DFT results

C (Fd-3m), N on C's site next to a vacancy of C, charge 0, spin 1/2, about Cs symmetry, nucleus: C with 4 C at 1.53 to 1.55 Å, 4.41 Å from the atom with the most spin
functional: PBEsol on HSE06 geometries
remark: may be spin-contaminated
¹³C isotropic hyperfine parameter a_iso: -13.4 MHz
dipolar ¹³C hyperfine coupling constant T (A∥ = a_iso + 2T): -2.33 MHz
integrated spin magnetization in the atom's Voronoi volume: -0.019 electrons

4H-SiC, C-C pair (C(Si)–C(i)), 4H polytype, charge -1, spin 1/2, on the quasi-cubic site of Si, about Cs symmetry, nucleus: C with 1 C at 1.54 Å and 3 Si at 1.88 to 1.99 Å, 1.54 Å from the atom with the most spin
functional: DD-PBE0 on HSE06 geometries
¹³C isotropic hyperfine parameter a_iso: -18.5 MHz
dipolar ¹³C hyperfine coupling constant T (A∥ = a_iso + 2T): 2.31 MHz
integrated spin magnetization in the atom's Voronoi volume: 0.024 electrons